Computed values

At the DFT-r2SCAN level, Pd2Cu2AgAu2 (#12) shows a volume of 15 Å³ per atom.
According to DFT-r2SCAN, AmAsO4 (#88) has a volume of 13 Å³ per atom.
According to DFT-r2SCAN, Nb3VB7 (#63) has a volume of 9 Å³ per atom.
At the r2SCAN+rVV10 level, BaMgZn2Br8 (P-3) shows a volume of 28 Å³ per atom.
According to r2SCAN+rVV10, Tl2PrScTe4 (P2/m) has a volume of 34 Å³ per atom.
At the DFT-r2SCAN level, K2ThF7 (#15) shows a volume of 15 Å³ per atom.
According to r2SCAN+rVV10, Ba6IrP2Br3 (#12) has a volume of 36 Å³ per atom.
At the DFT-r2SCAN level, CrMn2Fe5 (#139) shows a volume of 12 Å³ per atom.
At the DFT-r2SCAN level, CaLaIn (#156) shows a volume of 32 Å³ per atom.
According to r2SCAN+rVV10, Cs2PbS2 (#14) has a volume of 38 Å³ per atom.
According to DFT-r2SCAN, ZrRu4Sn3 (#139) has a volume of 17 Å³ per atom.
At the r2SCAN+rVV10 level, Nb2SeBr3 (#12) shows a volume of 24 Å³ per atom.